DFT results

[PET-OMAD-S (machine-learned potential)] Zr2CSn MAX phase, (11-20) surface plane, 6.7 Å thick film: surface energy per unit area = 2.1 J/m²
[PBE+D3] orthorhombic KO4Cl, (001) surface plane, 11.2 Å thick film (remark: doubtful: it includes the strain energy of another functional's geometry): surface energy per unit area = 0.2 J/m²
[AM05] trigonal ZnCd2Te3 in P3m1, (11-20) surface plane, 6.8 Å thick film (remark: doubtful: it includes the strain energy of another functional's geometry): surface energy per unit area = 0.3 J/m²
[DFT-PBEsol] rutile GeO2 in P42/mnm, (001) surface, 4.3 Å film: surface energy per unit area = 2.4 J/m²
[DFT-PBEsol] CSi3 in R3m, (11-20) surface, 8.2 Å film: surface energy per unit area = 1.0 J/m²
[PET-OMat-S (machine-learned potential)] rock-salt zinc oxide in Fm-3m, (110) surface plane, 10.7 Å thick film: surface energy per unit area = 1.4 J/m²
[PET-MAD-S 1.6 (machine-learned potential)] orthorhombic Ga3NAs2 in Imm2, (100) surface plane, 5.7 Å thick film: surface energy per unit area = 0.7 J/m²
[DFT-PBE] rhombohedral In2PSb in R-3m, (11-20) surface plane, 8.0 Å thick film: surface energy per unit area = 0.4 J/m²
[PBE+D3(BJ)] rhombohedral GaInSbAs in R3m, (11-20) surface plane, 6.6 Å thick film (remark: doubtful: it includes the strain energy of another functional's geometry): surface energy per unit area = 0.5 J/m²
[SevenNet-0 (machine-learned potential)] Sc2AlN3 in P-3m1, (10-10) surface, 5.4 Å film: surface energy per unit area = 2.1 J/m²
[DFT-PBEsol] rhombohedral Al2CTe in R3m, (11-20) surface plane, 7.2 Å thick film: surface energy per unit area = 0.6 J/m²
[MACE-MPA-0 (machine-learned potential)] ZrMoIr2Si2 in Pmn21, (100) surface, 7.6 Å film: surface energy per unit area = 2.5 J/m²